Calculated properties

Compound	Space group	Case	Method	Remark	Result
NbHF4 + H2 → NbH2F3 + HF (gas-phase protonolysis)	-	-	transition-state theory with Eckart tunneling on PBE0-D3(BJ)//ωB97X-D3(BJ)	the same calculation in ωB97M-V missed its lab check on rates	log₁₀ of the second-order rate constant (cm³ molecule⁻¹ s⁻¹) in the infinite-pressure limit at 100 °C -31.6; log₁₀ of the second-order rate constant (cm³ molecule⁻¹ s⁻¹) in the infinite-pressure limit at 200 °C -27.4; log₁₀ of the second-order rate constant (cm³ molecule⁻¹ s⁻¹) in the infinite-pressure limit at 300 °C -24.7; log₁₀ of the second-order rate constant (cm³ molecule⁻¹ s⁻¹) in the infinite-pressure limit at 400 °C -22.7
CH_ad → C_ad + H_ad on Al/Ru-terminated RuAl(110)	-	-	optB88-vdW//rev-vdW-DF2	the same calculation in rev-vdW-DF2 missed its lab check	transition-state energy relative to the adsorbed reactant 1.00 eV
H interstitial in amorphous In-Ga-Zn-O (In:Ga:Zn = 1:2:1)	-	171-atom sample no. 8	HSE06	a learned potential made the glass; the activation energy is too high, to judge by measurements	E_m (long-range, from the deepest site), q = +1 1.50 eV
amorphous gallium-zinc oxide (2:1 Ga:Zn)	-	O atom (bonded to 2 Ga and 1 Zn at 1.83 to 1.97 Å) (the higher in coupling of 2 such), defect-free, quenched sample 4	LAK on r2SCAN geometries	such values missed their lab check; a learned potential made the glass	¹⁷O quadrupole coupling constant (C_Q) 5.44 MHz
A-type La2O3	-	defect pair of a N-for-O substitution and a Si-for-La substitution (N_O–Si_La), charge +3, spin 1/2, on the O site with 4 La at a mean 2.39 Å, about C1 symmetry, nucleus: La with 7 O at 2.33 to 2.80 Å and 1 N at 3.01 Å, 3.01 Å from the atom with the most spin	PBEsol on HSE06 geometries	-	integrated spin magnetization in the atom's Voronoi volume 0.005 electrons
monoclinic HfO2	P21/c	Lu on Hf's site next to Sc on Hf's site, charge -1, spin 1/2, about C1 symmetry, nucleus: O with 2 Hf at 2.03 to 2.12 Å and 1 Sc at 2.06 Å, 2.73 Å from the atom with the most spin	r2SCAN on HSE06 geometries	this charge is never the stable one; in a test radical the isotropic part was over 25% off the all-electron value	¹⁷O A_iso -15.1 MHz; ¹⁷O dipolar hyperfine coupling T (A∥ = a_iso + 2T) -13.7 MHz
nitrided SiO2 on the (0001) and (000-1) faces of 4H-SiC	-	C atom (bonded to 4 Si at 1.88 to 1.91 Å; 2.8 Å from the defect's centre; 1.3 Å into the 4H-SiC from the interface at the Si face (0001) of 4H-SiC) at interstitial H (charge 0; spin moment 1 μB; 1.5 Å into the amorphous SiO2 from the interface at the Si face (0001) of 4H-SiC) in a stack	r2SCAN ΔSCF on HSE06 geometries	atoms' shifts narrowly missed their lab check; one small model of the interface; the mean of any spin-split line; includes a wider rearrangement of the stack; atoms move off their sites	C 1s XPS peak shift toward higher binding energy relative to the mean line inside defect-free 4H-SiC 0.15 eV
amorphous In-Ga oxide (In:Ga = 1:2)	-	O atom (neighbours Ga at 1.85 Å (which has 4 O), Ga at 1.97 Å (4 O), Ga at 2.35 Å (5 O), In at 2.42 Å (6 O); 2.65 Å from the defect) at an O vacancy (charge +1; the missing O was bonded to 1 In and 2 Ga; nearest metals Ga at 2.0 Å, In at 2.0 Å, Ga at 2.5 Å, Ga at 3.0 Å and Ga at 3.4 Å)	r²SCAN	a learned potential made the glass; this form is never the stable one in HSE06	atomic s spin population ρ_s in the PAW sphere 0.004 electrons; p component of the local spin magnetization in the PAW sphere 0.042 electrons
silicon dangling bond back-bonded to three oxygen atoms near the interface of SiO2 with Si0.5Ge0.5(001) coherently strained to Si	-	3.6 Å into the amorphous SiO2 from interface 2, total charge 0, reaction: Si-H → bare Si + H on a nearby anion	HSE06 + transition-state theory with a kT/h prefactor	one path at one site in one model; this method missed its lab check	log₁₀ of the forward reaction rate (s⁻¹) including zero-point energy at 125 °C -33.5; log₁₀ of the forward reaction rate (s⁻¹) including zero-point energy at 400 °C -14.3; zero-point-corrected log10 of the reverse reaction rate in s⁻¹ at 125 °C -1.6; zero-point-corrected log10 of the reverse reaction rate in s⁻¹ at 400 °C 4.6
RP-phase Ba5Ti4O13	-	stress-free, space group Fmm2, the ideal Ruddlesden-Popper cell's axes a ≤ b	PBEsol on r2SCAN+rVV10 geometries	this method missed its lab check	ion-clamped dielectric constant in the a direction 5.63; high-frequency dielectric constant along b 5.63; ε_∞ along c 5.76
the gas-phase protolysis WCl2I3 + HI → WClI4 + HCl	-	-	transition-state theory with Eckart tunneling on r2SCAN-D4//ωB97X-D3(BJ)	the same calculation in ωB97M-V missed its lab check on rates; strong spin-orbit coupling is left out	log₁₀ of the second-order rate constant (cm³ molecule⁻¹ s⁻¹) in the infinite-pressure limit at 100 °C -16.4; log₁₀ of the second-order rate constant (cm³ molecule⁻¹ s⁻¹) in the infinite-pressure limit at 200 °C -15.9; log₁₀ of the second-order rate constant (cm³ molecule⁻¹ s⁻¹) in the infinite-pressure limit at 300 °C -15.6; log₁₀ of the second-order rate constant (cm³ molecule⁻¹ s⁻¹) in the infinite-pressure limit at 400 °C -15.3
monoclinic Ga2O3	-	defect pair of a Hf-for-Ga substitution and a Mg-for-Ga substitution (Hf_Ga–Mg_Ga), charge +1, spin 1/2, on the Ga site with 6 O at a mean 2.00 Å and the Ga site with 6 O at a mean 2.00 Å, about C1 symmetry, nucleus: O with 2 Ga at 1.92 to 2.09 Å and 1 Mg at 2.12 Å, with the most spin	HSE06	-	integrated p spin density inside the atomic PAW sphere 0.694 electrons
gaseous InCl2(OtBu)	-	name: (tert-butoxo)dichloroindium	binary-encounter-Bethe (BEB) theory on G0W0 levels//ωB97X-D3(BJ)	not checked against measurements	total EI cross section (100 eV) 23.1 Å²; total EI cross section (200 eV) 18.6 Å²; total EI cross section (500 eV) 11.1 Å²; total EI cross section (1000 eV) 6.76 Å²
layer of SiO2 on top of Si3N4	-	N atom (bonded to 1 N at 1.43 Å and 2 Si at 1.72 to 1.74 Å; 3.5 Å from the defect's centre; 3.0 Å into the amorphous Si3N4 from the interface) at interstitial O (charge 0; 0.5 Å into the amorphous Si3N4 from the interface) in a stack	HSE06 ΔSCF	atoms' shifts narrowly missed their lab check; one small model of the interface	N 1s binding energy shift with respect to the same atom without the defect 1.13 eV
O absorbed interstitially just under the Al-terminated NiAl(100) surface	-	the most weakly bound atom of an adsorbed layer of 4.5 O atoms/nm² (3 per cell), with the others left on the surface, most stable site up to 2.15 Å deep	BEEF-vdW on rescaled rev-vdW-DF2 geometries	the same calculation in rev-vdW-DF2 missed its lab check on pure metals; the layer reconstructs the surface, and other reconstructions may be lower; a host atom moved far off its site	energy difference ΔE with respect to O at the surface adsorption site 2.16 eV
RuO4 adsorbed on an α-cristobalite SiO2(101) slab carrying 4.9 F per nm²	-	coverage 0.61 per nm², intact	HSE06-D3//r2SCAN+rVV10	not checked against measurements	E_slab+ads − E_slab − E_ads,free -0.39 eV
cubic RuSi	Pm-3m, no. 221	Os diffusion via vacancies, starting from Os on Si's site and a vacancy of Si, whose lowest pair has Os moved to Ru's site	r²SCAN	-	QTAIM (Bader) net atomic charge of Os at the saddle point -0.89 e; Os magnetic moment at the saddle point 0 Bohr magnetons; relaxation volume at the saddle point 0.9 Å^3; nearest osmium-silicon distance at the transition state 2.40 angstrom; nearest osmium-ruthenium distance at the transition state 2.53 angstrom
amorphous indium-zinc oxide (1:3 In:Zn)	-	In atom (bonded to 5 O; to 6 O without the defect; 2.73 Å from the defect) at an O vacancy (charge +2; the missing O was bonded to 3 In and 1 Zn; nearest metals In at 2.0 Å, Zn at 2.3 Å, In at 2.4 Å, In at 2.7 Å and In at 3.5 Å)	LAK on r2SCAN geometries	such values missed their lab check, which had only other elements; a learned potential made the glass; includes a lasting rearrangement of the glass; the sign means little, as η is near 1	quadrupole coupling constant C_Q of ¹¹⁵In 177 MHz
ferroelectric LiNbO3	-	Gd-for-Li substitution (Gd_Li)	HSE06	-	Gd–O nearest-neighbour bond length for charge +2 2.19 angstrom; off-center distance of the Gd dopant, charge state +2 0.41 angstrom; Gd–O nearest-neighbour bond length for charge +1 2.19 angstrom; off-center distance of the Gd dopant, charge state +1 0.49 angstrom
4H-CSi	-	defect pair of a B-for-Si substitution and a Mg-for-Si substitution (B_Si–Mg_Si), 4H polytype, charge 0, spin 3/2, on the quasi-cubic site of Si and the quasi-cubic site of Si, about C1 symmetry	DD-PBE0 on HSE06 geometries	the ground state is unsure	total boron spin population 0.01 electrons; total carbon spin population 2.71 electrons; total magnesium spin population 0.15 electrons; total silicon spin population 0.13 electrons
Sn-O bond cleavage of the Sn(CH3)2(OH)-OSn(OH)2CH3 cluster for a tin-oxo resist, by HF2⁻ anion in aqueous solution	-	3 further explicit waters, etchant at 1 mol/L, a path on which the metal first binds the new group	ωB97M-V/C-PCM//B3LYP-D4	this method missed its lab check; includes the metal's uptake of water; the metal may hold too few waters; forms with a further bridge, which can be much lower, were left out	G_rel of the product complex (25 °C, reference: infinitely separated reactants) -35.5 kJ/mol
clean Si0.75Ge0.25(001)-(2×1) surface	-	band of the rock of AsH2 bonded to Si (one mode per cell) at the reacting site after the step AsH3(g) → AsH2* + H* (at the two atoms of one dimer (bare Si and bare Si)), 2.4 nm² cell	r2SCAN+rVV10	the product may have lower forms	harmonic frequency ω 635 cm-1; ω_harm (D in place of H) 466 cm-1
antipolar o-ZrO2 (Pbca) with 6.25% K cation substitution compensated by 4.69% vacancies on the O sublattice	-	stress-free, one quasi-random Zr30K2O61 cell	PBEsol	not checked against measurements	shortest cell edge in the pseudocubic setting 5.013 angstrom; median of the three pseudocubic lattice parameters 5.138 angstrom; longest edge of the pseudocubic cell 5.264 angstrom
amorphous indium-gallium oxide (3:1 In:Ga)	-	O atom (bonded to 3 In and 1 Ga; 3.99 Å from the defect) at interstitial H (charge +1; as a hydroxyl; nearest metals Ga at 2.4 Å, In at 2.6 Å, In at 2.7 Å, In at 3.4 Å and In at 3.6 Å)	r²SCAN	such values missed their lab check; a learned potential made the glass	¹⁷O quadrupole coupling constant (C_Q) 2.23 MHz; asymmetry parameter of the nuclear quadrupole interaction 0.83
reaction Rh(acac)(cod)* → Rh(cyclo[CH2CH2CHCHCH2CHCHCH])(acac)* + H* on Rh(111) precovered with 23.5 B per nm²	-	1.57 nm² cell, acac: acetylacetonate, cod: 1,5-cyclooctadiene	harmonic transition-state theory on r2SCAN+rVV10//rev-vdW-DF2	the same calculation in rev-vdW-DF2 missed its lab check on clean surfaces' barriers; the layer has a lower arrangement that the search missed; the surface itself rearranges; the search may have missed a lower arrangement of the layer; the slab's lower magnetic state isn't used; may be too fast, as any rise to the separated fragments isn't counted	base-10 logarithm of the reactive sticking coefficient at 300 °C 0.0
amorphous multicomponent oxide with In, Ga and Zn cations in a mole ratio of 3:2:1	-	Ga atom (bonded to 5 O at 1.85 to 2.07 Å), defect-free, quenched sample 7	LAK on r2SCAN geometries	such values missed their lab check; a learned potential made the glass	C_Q(⁷¹Ga) -27.1 MHz
cubic AlP	F-43m, no. 216	in tension along [100], other stresses relaxed	r²SCAN	-	transverse strain along [010] at 15% tensile strain -3.7 %; transverse strain along [010] at 17.5% tensile strain -4.1 %; transverse strain along [010] at 20% tensile strain -4.4 %; transverse strain along [010] at 22.5% tensile strain -4.7 %; transverse strain along [010] at 25% tensile strain -4.8 %; transverse strain along [010] at 27.5% tensile strain -4.9 %
amorphous multicomponent oxide with In, Ga and Zn cations in a mole ratio of 3:1:1	-	O atom (bonded to 2 In and 1 Ga; 2.84 Å from the defect) at an O vacancy with one H 2.7 Å away (charge -1; as H on metal; the missing O was bonded to 2 In and 1 Ga; the metals nearest to the vacant site are In at 1.5 Å, Ga at 1.7 Å, In at 2.9 Å, Zn at 3.2 Å and In at 3.3 Å)	HSE06 on r2SCAN geometries	such values missed their lab check; a learned potential made the glass; metals trap two of the electrons, and in HSE06 such forms are almost never as stable as charge +1; includes a lasting rearrangement of the glass	¹⁷O quadrupole coupling constant (C_Q) 6.17 MHz
SiHCl2NH2 + NH3 → SiCl2(NH2)2 + H2 (gas-phase protonolysis)	-	-	ωB97X-D3(BJ)	-	entropy of activation at 298 K with respect to the free reactants (singlet channel, 1 bar standard state) -166.6 J/(mol K); ΔZPVE from the separated reactants to the singlet TS -0.8 kJ/mol
clean Ir(111)	-	band of the antisymmetric C-H stretch of CH3 bonded to N (2 modes per cell) at the reacting site after the step SiMe3* → SiMe2* + Me* (earlier: SiMe3(NMe2) dissociates at its bond to NMe2), 1.0 nm² cell	r2SCAN+rVV10	not checked against measurements; the product may have lower forms	infrared band strength per cell for out-of-plane polarisation 0.7 km/mol
reaction Ti(cyclo[CCHCHCHCHCH])(C6H6)* → Ti(C6H6)* + cyclo[CCHCHCHCHCH]* on Si-terminated TiSi(210) (axes b < c < a)	-	-	harmonic transition-state theory on RPBE//rev-vdW-DF2	an adsorbate's ring lies on the surface, and has nearly left its metal; the saddle has no imaginary mode on a rigid slab	base-10 logarithm of the forward reaction rate constant in s⁻¹ at 200 °C 8.8; base-10 logarithm of the forward reaction rate constant in s⁻¹ at 300 °C 9.5; base-10 logarithm of the forward reaction rate constant in s⁻¹ at 400 °C 9.9
cubic O3Y2	Ia-3, no. 206	Sb-for-Y substitution (Sb_Y), charge -3, spin 1/2, on the Y site with 6 O at a mean 2.28 Å, about C2 symmetry, nucleus: O with 3 Y at 2.12 to 2.19 Å, 3.32 Å from the atom with the most spin, mean of 2 alike	r2SCAN on HSE06 geometries	this charge is never the stable one; in a test radical the isotropic part was over 25% off the all-electron value	¹⁷O A_iso -4.03 MHz; ¹⁷O dipolar hyperfine coupling T (A∥ = a_iso + 2T) -0.99 MHz